First-principles data

At the r2SCAN meta-GGA level, monoclinic PtAg₃ (C2/m, #12) shows a ⟨d⟩ from the Ag site to its 12 NNs of 2.867 Å.